DFT results

Formula	Symmetry	Method	Calculated bandgap [eV]
HgAlInSe4	C2	LDA	0.82